We ran HSE06 on Li4Cd2Si2SeS5Te2 (P1) (remark: doubtful: it includes the strain energy of another functional's geometry) and found that its mixing enthalpy with respect to Cm Li2CdSiSe3Te and Cm Li2CdSiS3Te is -0.380 meV/atom.